Calculated properties

Crystal; Symmetry; System; Theory; Remark; Result; observed
Be4CN8Si3; C2; uniaxial [001] strain of -3.6%; EV93; -; "average electronic part of the relative permittivity 4.432; orientationally averaged refractive index in the long-wavelength limit 2.105"; -
BaSe3; Cmcm; -; HLE16; doubtful; "average electronic part of the relative permittivity 4.051; orientationally averaged refractive index in the long-wavelength limit 2.013"; -
F6LiV; C2/m; uniaxial [001] strain of +2.4%; DFT (PBEsol); -; "average electronic part of the relative permittivity 2.373; orientationally averaged refractive index in the long-wavelength limit 1.540; frequency of the lowest Γ-point optical mode (negative values denote imaginary frequencies) -27.41 cm^-1"; -
palmierite-type Ba3Nb2O8; R-3m; -; r2SCAN+D3(BJ)-ATM; -; "average electronic part of the relative permittivity 3.580; orientationally averaged refractive index in the long-wavelength limit 1.892; linear birefringence (e-ray index minus o-ray index) 0.031"; -
InLiP; P-3m1; -; DFT (PBEsol); doubtful; "average electronic part of the relative permittivity 10.37; orientationally averaged refractive index in the long-wavelength limit 3.221"; -
GaInP2; Cmmm; at a pressure of 3 GPa; r2SCAN+D3(BJ); -; "average electronic part of the relative permittivity 8.733; orientationally averaged refractive index in the long-wavelength limit 2.955"; -
Al2AsSb; Pmm2; -; DFT (PBEsol); doubtful; "average electronic part of the relative permittivity 11.03; average κL at 300 K 23.48 W/mK; isotopically pure lattice thermal conductivity κ_pure at 300 K, averaged over x, y and z 23.73 W/mK; orientationally averaged refractive index in the long-wavelength limit 3.321"; -
BeTe4Zn3; I-42m; -; r2SCAN+D3(BJ); -; "average electronic part of the relative permittivity 7.603; orientationally averaged refractive index in the long-wavelength limit 2.757; linear birefringence (e-ray index minus o-ray index) -0.010"; -
O4PbSr2; Cmce; keeping the Sr2SnO4 lattice; DFT (r2SCAN); -; "average electronic part of the relative permittivity 4.152; orientationally averaged refractive index in the long-wavelength limit 2.038"; -
C6PbSi5; Pmm2; -; EV93; doubtful; "average electronic part of the relative permittivity 7.995; orientationally averaged refractive index in the long-wavelength limit 2.828"; -
Br7Ca2Cl; P1; -; DFT (PBEsol); -; "average electronic part of the relative permittivity 5.277; orientationally averaged refractive index in the long-wavelength limit 2.297"; -
Y2O2Te; P-3m1; -; DFT (PBEsol); doubtful; "average electronic part of the relative permittivity 6.827; orientationally averaged refractive index in the long-wavelength limit 2.613"; -
RhS6Sc3; R-3; -; DFT (PBEsol); doubtful; "average electronic part of the relative permittivity 14.88; orientationally averaged refractive index in the long-wavelength limit 3.858"; -
KNa2RbSSe; Imm2; -; DFT (r2SCAN); -; "average electronic part of the relative permittivity 3.410; orientationally averaged refractive index in the long-wavelength limit 1.847"; -
CaCd2Ga2N4; Cm; keeping the CaMg2Ga2N4 lattice; DFT (PBEsol); doubtful; "average electronic part of the relative permittivity 7.995; orientationally averaged refractive index in the long-wavelength limit 2.828"; -
HfO2; Pbcn; -; HLE16; -; "average electronic part of the relative permittivity 4.416; orientationally averaged refractive index in the long-wavelength limit 2.102"; HfO2 (phase not stated): electronic permittivity = 4 (from refractive index squared), refractive index = 1.95 (infrared)
AgI6LaRb2; P-3m1; keeping the Cs2LaAgI6 lattice; DFT (PBEsol); -; "average electronic part of the relative permittivity 4.092; orientationally averaged refractive index in the long-wavelength limit 2.023; linear birefringence (e-ray index minus o-ray index) 0.044"; -
Na3InP2; Ibam; -3% biaxial strain in the (001) plane, other dimensions held; DFT (PBEsol); doubtful; "average electronic part of the relative permittivity 7.960; orientationally averaged refractive index in the long-wavelength limit 2.821"; -
Ga2In2S3Se; R3m; -; HLE16; -; "average electronic part of the relative permittivity 5.395; orientationally averaged refractive index in the long-wavelength limit 2.323"; -
RbScC2S4O2; P-1; -; DFT (r2SCAN); -; "average electronic part of the relative permittivity 4.404; orientationally averaged refractive index in the long-wavelength limit 2.099"; -
CdSSe3Te2Zn5; Cm; -; DFT (PBEsol); doubtful; "average electronic part of the relative permittivity 7.772; orientationally averaged refractive index in the long-wavelength limit 2.788"; -
MgCu2SiS4; Pmn21; +1.5% biaxial strain in the (001) plane, other dimensions held; r2SCAN+D4; -; "average electronic part of the relative permittivity 5.963; orientationally averaged refractive index in the long-wavelength limit 2.442"; -
InPt2SbTi2; I-42d; -; DFT (PBEsol); doubtful; "average electronic part of the relative permittivity 21.02; average κL at 300 K 13.68 W/mK; basal-plane (⊥ c) lattice thermal conductivity at T = 300 K 13.95 W/mK; c-axis component of the lattice thermal conductivity tensor at 300 K 13.15 W/mK; isotopically pure lattice thermal conductivity κ_pure at 300 K, averaged over x, y and z 13.83 W/mK; orientationally averaged refractive index in the long-wavelength limit 4.584"; -
H3Li3P2; Pm; -; DFT-LDA; -; "average electronic part of the relative permittivity 4.629; orientationally averaged refractive index in the long-wavelength limit 2.151"; -